Calculated properties

Formula  Method  Remark  Result
reaction Si2H6* → 2 SiH3* on Si-terminated ZrSi2(021) (axes c < a < b)  optB88-vdW//rev-vdW-DF2  the same calculation in rev-vdW-DF2 missed its lab check; a pose with a barely broken bond is lower; DFT didn't follow the whole path  activation barrier from the adsorbed reactant 0.10 eV
gas-phase ligand exchange Ni(CH2CHCH2)Cp + SiH3N(CH3)2 → Ni(N(CH3)2)Cp + SiH3CH2CHCH2  transition-state theory with Eckart tunneling on PW6B95-D3(BJ)//ωB97X-D3(BJ)  not checked against measurements; needs a change of spin, so may be far slower  log10 of the rate constant in cm³ molecule⁻¹ s⁻¹ (100 °C, triplet path, high-pressure limit) -31.2; log10 of the rate constant in cm³ molecule⁻¹ s⁻¹ (200 °C, triplet path, high-pressure limit) -27.9; log10 of the rate constant in cm³ molecule⁻¹ s⁻¹ (300 °C, triplet path, high-pressure limit) -25.7; log10 of the rate constant in cm³ molecule⁻¹ s⁻¹ (400 °C, triplet path, high-pressure limit) -24.1